Calculated properties

## gaseous Cr(C6H6)(CO)3, name: (benzene)tricarbonylchromium
r2SCAN-D4//ωB97X-D3(BJ) results
remark: not checked against measurements; the double hybrid and the other functionals disagree; the ion is at best metastable
negative-ion vertical detachment energy: 1.14 eV

## gaseous CoCp(CO)(SMe2), name: carbonyl(cyclopentadienyl)(dimethyl sulfide)cobalt
PBE0-D3(BJ)//ωB97X-D3(BJ) results
remark: not checked against measurements
vertical photodetachment energy of the anion (loosely associated fragments): 1.46 eV

## gaseous Cu(nacnac)(SMe2), name: (dimethyl sulfide)(N,N'-dimethyl-2,4-pentanediiminato)copper
PBE0-D3(BJ)//ωB97X-D3(BJ) results
remark: not checked against measurements; the ion is at best metastable
vertical photodetachment energy of the anion (loosely associated fragments): 0.38 eV